First-principles data

compound	symmetry	theory	remark	enthalpy of formation [eV per atom]
C4 Si1 Ta1 Zr2	No. 156	GGA-PBEsol	-	-0.03
Ni4 Sn1 Y1	No. 65	MACE-MPA-0 (machine-learned potential)	-	-0.38
S2 Se5 Te1 Ti4	No. 156	HSE06+D3(BJ)	doubtful: it includes the strain energy of another functional's geometry	-1.28
Ge2 Y1 Zn2	No. 164	GGA-PBEsol	-	-0.39